According to r2SCAN molecular dynamics, the recoil ejection of HfF5 from the surface of initially bare monoclinic HfO2(-111), then modified (O replaced by 2 F: 10.7 per nm²) (kick along the outward normal to the group HfF5 as a whole with ligands that it shared with its neighbours, which has 2 Hf-F and 3 F-Hf bonds to the surface and whose Hf lies 1.89 Å below the highest atom, 1.31 nm² cell at 0 K, one trajectory after a recoil of 8.789 eV) (remark: may be off, as the trajectory didn't conserve energy well) has a change in potential energy ΔU at t = 23.04 fs of 1.58 eV, a change in potential energy ΔU at t = 47.04 fs of 2.90 eV, a change in potential energy ΔU at t = 80.04 fs of 5.13 eV, a change in potential energy ΔU at t = 121.62 fs of 5.86 eV, a change in potential energy ΔU at t = 177.3 fs of 4.60 eV and a change in potential energy ΔU at t = 242.74 fs of 5.27 eV. At the r2SCAN molecular dynamics level, one impact of a neutral 15 eV Ar atom on GaN(0001), with three Cl for every four top Ga atoms (incident along the normal, aimed at a point 0.1 Å from the middle of the widest gap between the top atoms, on a line that passes 0.89 Å from Ga 0.1 Å below the top and 0.96 Å from N 0.7 Å below the top, slab at 0 K, depths below the host's highest atom, negative above it) (remark: one trajectory, not a mean) shows a change in potential energy ΔU at t = 244.3 fs of 5.70 eV. According to r2SCAN molecular dynamics, one impact of a neutral 25 eV H atom on NH₂- and NH-terminated a-Si₃N₄ (rearranged structure) (incident along the normal, on a line that passes 1.12 Å from N 4.2 Å below the top and 0.41 Å from Si 5.2 Å below the top, slab at 0 K, depths below the host's highest atom, negative above it) (remark: one trajectory, not a mean; a learned potential made the glass) has a change in potential energy ΔU at t = 5.6 fs of 0.13 eV, a change in potential energy ΔU at t = 6.5 fs of 0.93 eV, a change in potential energy ΔU at t = 8.5 fs of 18.14 eV, a change in potential energy ΔU at t = 13.1 fs of 3.09 eV, a change in potential energy ΔU at t = 20 fs of 3.59 eV and a change in potential energy ΔU at t = 26.2 fs of 7.40 eV. According to r2SCAN molecular dynamics, one impact of a neutral 25 eV Ar atom on initially bare Si(100), with buckled dimers (p(2×2)), after adding 16.9 F per nm² (incident along the normal, aimed at a point 0.1 Å from the highest Si atom, on a line that passes 1.43 Å from F 0.7 Å above the top and 1.53 Å from F 0.7 Å above the top, slab at 0 K, depths below the host's highest atom, negative above it) (remark: the total energy wasn't well conserved; one trajectory, not a mean) has a change in potential energy ΔU at t = 81.4 fs of 15.80 eV, a change in potential energy ΔU at t = 111.3 fs of 16.13 eV, a change in potential energy ΔU at t = 152.5 fs of 15.37 eV and a change in potential energy ΔU at t = 527.3 fs of 9.12 eV. According to r2SCAN molecular dynamics, one impact of a neutral 25 eV He atom on bare (100) face of W (incident along the normal, on a line that passes 0.90 Å from W at the top and 1.31 Å from W 1.5 Å below the top, slab at 0 K, depths below the host's highest atom, negative above it) (remark: one trajectory, not a mean) has a change in potential energy ΔU at t = 12.7 fs of 7.71 eV, a change in potential energy ΔU at t = 15.1 fs of 7.51 eV, a change in potential energy ΔU at t = 40.7 fs of 19.88 eV, a change in potential energy ΔU at t = 47.9 fs of 8.96 eV, a change in potential energy ΔU at t = 96.4 fs of 15.65 eV and a change in potential energy ΔU at t = 191.6 fs of 14.85 eV.